With ωB97M-V//PBE0-D3(BJ), we obtain for the gas-phase reaction Cu(Me-amd) → CuH + CH3NC(CH3)NCH2 (Me-amd: N,N'-dimethylacetamidinate) (remark: this method missed its lab check on main-group barriers; the saddle lies below the separated products) an activation enthalpy at 298 K (one step) of 67.9 kJ/mol.

Calculations on an isolated Rb⁰–Tl⁰ atom pair (lowest-energy state found, classical scattering from the repulsive branch, as a function of c.m. collision energy) with scalar-relativistic ωB97M-V (remark: not checked against measurements) yield a momentum-transfer cross section (at 100 eV) of 5.59 Å², a momentum-transfer cross section (at 300 eV) of 3.51 Å², a momentum-transfer cross section (at 1000 eV) of 2.00 Å² and a momentum-transfer cross section (at 3000 eV) of 1.09 Å².

With r2SCAN+rVV10, we obtain for one Ag atom on a free-standing h-BN monolayer with a four-atom vacancy (one N atom plus its three nearest neighbors removed) (remark: this method missed its lab check) a binding energy (at its deepest site, against the free atom, positive if bound) of 4.48 eV, an energy relative to the free atom (at the transition state for passing through) of -4.43 eV, an energy relative to bulk Ag (at its deepest site) of -1.31 eV, an energy relative to bulk Ag (at the transition state for passing through) of -1.27 eV, an energy relative to an adatom on the pristine sheet (at its deepest site) of -4.18 eV and an energy relative to an adatom on the pristine sheet (at the transition state for passing through) of -4.14 eV.

Calculations on diffusion of the Al vacancy along the coincidence interface of Al-terminated θ-CuAl2(001) with TiN(001) (near-coincidence 1:4 cell, rotated through 0°, TiN layer under 0.3% and 0.3% in-plane strain) with RPBE (remark: the same calculation in r2SCAN missed its lab check; an idealized interface) yield a segregation energy from the same defect in bulk CuAl2 (negative if bound) of -0.38 eV.